At the G0W0 from r2SCAN, with spin-orbit coupling where it matters, at 300 K level, Ga2Al2C3 (R-3m) shows a m*_DOS (electrons, G0W0) of 0.73 m0. According to G0W0 from r2SCAN, with spin-orbit coupling where it matters, at 300 K, ScInS2 (R-3m) has a m*_DOS (electrons, G0W0) of 1.61 m0. According to G0W0 from r2SCAN, with spin-orbit coupling where it matters, at 300 K, NaNbSe2 (P63/mmc) has a m*_DOS (electrons, G0W0) of 2.18 m0. At the G0W0 from r2SCAN, with spin-orbit coupling where it matters, at 300 K level, Na4CdP2 (P21/m) shows a m*_DOS (electrons, G0W0) of 0.15 m0. At the G0W0 from r2SCAN, with spin-orbit coupling where it matters, at 300 K level, TiSn5O12 (Pc) (start: r²SCAN, carriers: electrons) shows a m*_DOS (electrons, G0W0) of 0.43 m0. At the G0W0 from HSE06, with spin-orbit coupling where it matters, at 300 K level, BaSrBiInO6 (P21) (start: HSE06, carriers: electrons) shows a m*_DOS (electrons, G0W0) of 0.36 m0. According to G0W0 from r2SCAN, with spin-orbit coupling where it matters, at 300 K, PtSeS (F-43m) (start: r²SCAN, carriers: electrons) has a m*_DOS (electrons, G0W0) of 0.77 m0. At the G0W0 from r2SCAN, with spin-orbit coupling where it matters, at 300 K level, ZrSe2 (R-3m) shows a m*_DOS (electrons, G0W0) of 1.25 m0.